Computed values

AsH3 adsorbed on methylated a-SiO2 representing SiOCH, with surface densities of 2.8 nm⁻² for Si-CH3 and 1.4 nm⁻² for OH (1.45 nm² supercell) was studied in transition-state theory on optB88-vdW//r²SCAN+rVV10 (remark: not checked against measurements; one patch of a glass that a learned potential made; the slab may have a lower form), where its kB T² d ln k_des/dT for molecular desorption at 250 °C equals 0.34 eV, its log10 of the rate constant for non-dissociative desorption in s⁻¹ at 150 °C equals 10.2, its log10 of the rate constant for non-dissociative desorption in s⁻¹ at 250 °C equals 11.0, its log10 of the rate constant for non-dissociative desorption in s⁻¹ at 350 °C equals 11.5 and its log10 of the rate constant for non-dissociative desorption in s⁻¹ at 450 °C equals 11.9. HfI4 adsorbed on a full inhibitor layer of ethanol (bound by EtOH + OH* → C2H5O* + H2O; 5.9 per nm²), less one molecule per cell, on amorphous HfO2 with 6.7×10¹⁴ OH/cm² (1.19 nm² supercell) was studied in transition-state theory on optB88-vdW//r²SCAN+rVV10 (remark: not checked against measurements; one patch of a glass that a learned potential made; with estimated vibrations), where its kB T² d ln k_des/dT for molecular desorption at 250 °C equals 0.88 eV, its log10 of the rate constant for non-dissociative desorption in s⁻¹ at 150 °C equals 7.3, its log10 of the rate constant for non-dissociative desorption in s⁻¹ at 250 °C equals 9.4 and its log10 of the rate constant for non-dissociative desorption in s⁻¹ at 350 °C equals 10.7.